Calculated properties

formula & symmetry & method & remark & surface energy [J m-2] \\
\hline
MoTiKCsN$_{4}$ (012) & Pca2$_{1}$ & DFT-r2SCAN & may be polar & 1.0 \\